Crystal, Symmetry, System, Method, Remark, Result
dimolybdenum carbide (Mo2C), Pnnm, "neutral molybdenum vacancy, cell size N_atoms = 24", r2SCAN, -, average displacement of first-nearest-neighbor atoms away from the defect site -0.015 Å; largest atomic shift in the host crystal 0.147 Å
MoB, -, "(100) film, about 8 Å thick, with Fe for the outermost Mo", HSE06, doubtful, vacuum work function 4.27 eV
Ca2LaIr(100), Pnma, 11.3 Å thick, mBEEF, -, vacuum work function 2.96 eV
Rb3NiO2, -, "(100)-oriented slab, ca. 9 Å thick, outermost rubidium exchanged for cesium", r2SCAN, -, ionization energy 1.45 eV
MgCdZn2Se4(010), Cm, 10.3 Å thick, r2SCAN, -, electron affinity χ 3.74 eV
YbPdTl, P31m, "substitutional hafnium impurity at the ytterbium site, substituted fraction x = 1/9", SOGGA, -, ΔE_sub 1.05 eV
Ba4Au3Al, Pmm2, "neutral barium vacancy (site 3 of 4), supercell size: 32 atoms, reference: pure elements", r2SCAN, -, formation enthalpy 1.56 eV
PbAl2ZrO6, R3, -, r2SCAN+rVV10, -, computed widest DOS gap near the Fermi level EF 3.417 eV; computed occupied-unoccupied gap 3.417 eV
cesium tetrafluoroarsenate(III) (CsAsF4), C2, "(100) slab, 15.2 Å thick", r2SCAN-L, -, electron affinity χ 1.87 eV
Sn4SbP2, R-3m, -, r2SCAN, -, lowest optical phonon frequency at Γ (imaginary shown as negative) 39.78 cm^-1
La6Al7(10-11), R-3m, 5.0 Å thick, r2SCAN, -, average distance from each atom to its closest neighbor 2.975 Å; slab thickness between the outermost nuclei 4.578 Å; minimum nearest-neighbour distance 2.729 Å
Pd2NiAu, R-3m, "(11-20) surface, 5.5 Å film", r2SCAN+rVV10, -, net magnetic moment μ 0.38 μ_B/atom